Calculated properties

[rev-vdW-DF2] Sr2ThAg2S5 (space group C2/m): E_form = -1.61 eV atom⁻¹
[PBEsol] CsKHgTe (space group F4̄3m): orientationally averaged effective hole mass (harmonic average) = 0.762 m₀, Hill shear modulus = 6.76 GPa, polycrystalline Young's modulus (Hill) = 17.68 GPa, C11 = 21.75 GPa, C12 = 12.06 GPa
[HSE12s+SOC] BaPt3Cu2 (space group P6/mmm): V/N = 18.1 Å^3/atom
[mBEEF] CsB₃S₅ (space group P1): E_form = -0.79 eV atom⁻¹
[BEEF-vdW] YAl₃Hf₂N₄ (space group Cm): E_form = -0.95 eV atom⁻¹
[PBEsol] Zr₃Ag₃Cu₂ (space group P6̄2m): softest optical mode frequency at q = 0 (negative if unstable) = 89.17 cm⁻¹
[PBEsol] Mg₂Zn₃O₅ (space group I4̄m2): bulk elastic modulus = 135 GPa
[HSE06] Ti₃TaSn₂ (space group P3̄m1): V/N = 17.9 Å^3/atom